Simulation summary

Calculations on InGaAlP3 (Cm) with PET-OMat-S (machine-learned potential) yield an atomic volume of 23 Å^3/atom.
Calculations on Cd₄HgMgS₅Se (Cm) with r2SCAN meta-GGA yield an atomic volume of 26 Å^3/atom.